{"compound": "SiH2(NEt2)2 adsorbed on α-cristobalite SiO2(101) with 4.9 single silanols per nm²", "system": "coverage 0.61 per nm², intact", "method": "rev-vdW-DF2//r²SCAN+rVV10", "remark": "the same calculation in r2SCAN+rVV10 missed its lab check", "Ead (negative values indicate attraction to the surface) [eV]": -0.94}
{"compound": "C2H5 adsorbed on the hydroxylated α-Al2O3 (0001) surface (15.3 bridging OH nm⁻²)", "system": "adsorbed without dissociation, 0.73/nm²", "method": "ωB97M-V//r²SCAN+rVV10", "remark": "not checked against measurements", "Ead (negative values indicate attraction to the surface) [eV]": -0.31}
{"compound": "SiH3Cl on the (111) surface of molybdenum", "method": "optB88-vdW//rev-vdW-DF2", "remark": "the same calculation in rev-vdW-DF2 missed its lab check; some starts fell apart, so it may be short-lived", "adsorption energy, with more negative values meaning stronger binding [eV]": -1.86, "E_form (ref. SiH4(g), HCl(g), H2(g)) [eV]": -2.64}
{"compound": "SiMe3Cl adsorbed on hydroxylated monoclinic HfO2(001), with 7.6 bridging OH per nm²", "system": "coverage 0.95 per nm², intact", "method": "HSE06-D3//r²SCAN+rVV10", "remark": "not checked against measurements; at best metastable, as a reacted form is lower in r2SCAN+rVV10", "Ead (negative values indicate attraction to the surface) [eV]": -0.75}
{"compound": "adsorbed AlCl3 on Si(111):OH with every surface Si site bearing one OH", "system": "adsorbed without dissociation, 0.87/nm²", "method": "rev-vdW-DF2//r²SCAN+rVV10", "remark": "not checked against measurements; an idealized termination; counts from the monomer, though the vapour can be largely dimers", "Ead (negative values indicate attraction to the surface) [eV]": -1.79}
{"compound": "N2O adsorbed on fluorinated rutile TiO2(110), with 5.2 terminal F and 5.2 bridging F per nm²", "system": "coverage 0.87 per nm², intact", "method": "RPBE-D3//r²SCAN+rVV10", "remark": "not checked against measurements; depends on the slab's thickness; the surface is metastable, as it has a lower form", "Ead (negative values indicate attraction to the surface) [eV]": -0.16}